Calculated properties

Within LDA, Na4Au2CSe [Amm2] (remark: doubtful) is found to have an electronic DOS in a window of about ±0.4 eV centered on the Fermi energy of 0.067 states/eV per atom. The point defect O_N (site 2 of 2) in delta3-MoN (4.17% O-doped) was studied in LDA, where its electronic DOS in a window of about ±0.4 eV centered on the Fermi energy equals 0.386 states/eV per atom. The point defect Br_S in TiMoS2Te2 [P-6m2] (1 in every 8 substituted) was studied in r2SCAN+rVV10 (remark: doubtful), where its electronic DOS in a window of about ±0.4 eV centered on the Fermi energy equals 0.683 states/eV per atom. The point defect Al_Sn in PtAuSn2 [P-3m1] (1 in every 18 substituted) was studied in GGA-PBE, where its electronic DOS in a window of about ±0.4 eV centered on the Fermi energy equals 0.417 states/eV per atom. The point defect Cd_Mg in Mg2Ag [I4/mmm] (1 in every 18 substituted) was studied in GGA-PBE (remark: doubtful), where its electronic DOS in a window of about ±0.4 eV centered on the Fermi energy equals 0.215 states/eV per atom. Within vdW-DF-cx, the neutral point defect V_P (site 3 of 4) in TaWMo4P6 [Pmm2] (24 atoms/cell) is found to have an electronic DOS in a window of about ±0.4 eV centered on the Fermi energy of 0.520 states/eV per atom. Within LDA, TaCrAlC [P-3m1] (remark: doubtful: the average over energy may be far from the value at the Fermi level itself, and can even change the other way) is found to have an electronic DOS in a window of about ±0.4 eV centered on the Fermi energy of 0.611 states/eV per atom. The point defect Bi_Mo (site 1 of 3) in NbMo3S8 [Pmm2] (1 in every 6 substituted) was studied in LDA, where its electronic DOS in a window of about ±0.4 eV centered on the Fermi energy equals 0.381 states/eV per atom. Nb substituting for Hf in C15 HfZn2 [Fd-3m] (1 in 8) was studied in r²SCAN (remark: doubtful), where its electronic DOS in a window of about ±0.4 eV centered on the Fermi energy equals 0.821 states/eV per atom. Within LDA, the point defect Al_Sn in TaSnSe4 [P-3m1] (1 in every 4 substituted) is found to have an electronic DOS in a window of about ±0.4 eV centered on the Fermi energy of 0.398 states/eV per atom. permingeatite (Cu3SbSe4) was studied in PBE+D3(BJ), where its electronic DOS in a window of about ±0.4 eV centered on the Fermi energy equals 0.439 states/eV per atom. B2 CoAl was studied in r²SCAN, where its electronic DOS in a window of about ±0.4 eV centered on the Fermi energy equals 0.366 states/eV per atom. Within LDA, V2AlC MAX phase [P63/mmc] is found to have an electronic DOS in a window of about ±0.4 eV centered on the Fermi energy of 0.522 states/eV per atom. Within vdW-DF-cx, face-centered cubic Sr is found to have an electronic DOS in a window of about ±0.4 eV centered on the Fermi energy of 1.069 states/eV per atom, a polarization-averaged intraband plasma energy of 2.413 eV and a ρ0λ averaged over transport directions of 32.21 10⁻¹⁶ Ω m². The neutral point defect V_Zr (site 2 of 2) in Zr4WC5 [R-3m] (30 atoms/cell) was studied in r²SCAN, where its electronic DOS in a window of about ±0.4 eV centered on the Fermi energy equals 0.380 states/eV per atom. Within GGA-PBEsol, MoAs [P6_3/mmc] is found to have an electronic DOS in a window of about ±0.4 eV centered on the Fermi energy of 0.475 states/eV per atom. Within r²SCAN, Ga3Al3N3As2P [P31m] is found to have an electronic DOS in a window of about ±0.4 eV centered on the Fermi energy of 0.092 states/eV per atom. Zr substituting for Y in MgYAg [P31m] (1 in 9) was studied in r2SCAN+D3(BJ)-ATM, where its electronic DOS in a window of about ±0.4 eV centered on the Fermi energy equals 0.802 states/eV per atom. NbWS3Se [P3m1] was studied in PBE+D3(BJ) (remark: doubtful), where its electronic DOS in a window of about ±0.4 eV centered on the Fermi energy equals 0.389 states/eV per atom. The point defect P_S in TaWSSe3 [P3m1] (1 in every 4 substituted) was studied in r²SCAN, where its electronic DOS in a window of about ±0.4 eV centered on the Fermi energy equals 0.368 states/eV per atom. The point defect Si_Sb in filled skutterudite LaFe4Sb12 (8.33% Si-doped) was studied in r²SCAN (remark: doubtful), where its electronic DOS in a window of about ±0.4 eV centered on the Fermi energy equals 0.366 states/eV per atom and its spin polarization near the Fermi level equals -70.10 %. Within GGA-PBEsol, MgIrAl2 [Fm-3m] is found to have an electronic DOS in a window of about ±0.4 eV centered on the Fermi energy of 0.242 states/eV per atom. Within r2SCAN+SOC, the neutral point defect Vac_N in VWN2 [Imm2] (32 atoms/cell) is found to have an electronic DOS in a window of about ±0.4 eV centered on the Fermi energy of 0.408 states/eV per atom. The point defect Ga_Pt (site 1 of 3) in Pt3PdSi4 [Pmc2_1] (16.7% Ga-doped) was studied in LAK, where its electronic DOS in a window of about ±0.4 eV centered on the Fermi energy equals 0.301 states/eV per atom. Ti3Cr2N5 [R-3m] was studied in vdW-DF2 (remark: not the ground state), where its electronic DOS in a window of about ±0.4 eV centered on the Fermi energy equals 0.410 states/eV per atom, its spin polarization near the Fermi level equals 4.86 % and its maximum site-projected spin moment equals 2.446 μB. Within r2SCAN+D3(BJ)-ATM, Al substituting for Si (site 3 of 8) in Hf3Zr3Pd2Si8 [Pm] (12.5% Al) is found to have an electronic DOS in a window of about ±0.4 eV centered on the Fermi energy of 0.362 states/eV per atom. Within r2SCAN+SOC, the neutral point defect N_i in WC-type TaN (36 atoms/cell) is found to have an electronic DOS in a window of about ±0.4 eV centered on the Fermi energy of 0.119 states/eV per atom. The neutral point defect V_C in TaNbCN [Pmm2] (32 atoms/cell) was studied in GGA-PBEsol, where its electronic DOS in a window of about ±0.4 eV centered on the Fermi energy equals 0.458 states/eV per atom. Within AM05, A15 Nb3Ge (remark: doubtful) is found to have an electronic DOS in a window of about ±0.4 eV centered on the Fermi energy of 1.048 states/eV per atom. Within GGA-PBE, Ta4CuPt3Al8 [Immm] is found to have an electronic DOS in a window of about ±0.4 eV centered on the Fermi energy of 0.804 states/eV per atom. The neutral point defect V_Si (next to 5 Si and 5 Ti) in ordered TiGe0.5Si1.5 [C2] (36 atoms/cell) was studied in GGA-PBE, where its electronic DOS in a window of about ±0.4 eV centered on the Fermi energy equals 0.463 states/eV per atom. Within vdW-DF2, the point defect Co_Ni in NiIrGe [P4/nmm] (25% Co-doped) (remark: doubtful: the average over energy may be far from the value at the Fermi level itself, and can even change the other way) is found to have an electronic DOS in a window of about ±0.4 eV centered on the Fermi energy of 0.805 states/eV per atom.